{"compound": "isolated Mo adatom on strained Cu(110) (in-plane εxx = εyy = −1.5%)", "method": "r2SCAN+rVV10", "remark": "this method missed its lab check on metal adatoms; the adatom is metastable, as it's lower once it enters or rearranges the surface; functionals disagree on its spin", "adatom binding energy relative to the free atom (negative = bound) [eV]": -3.012}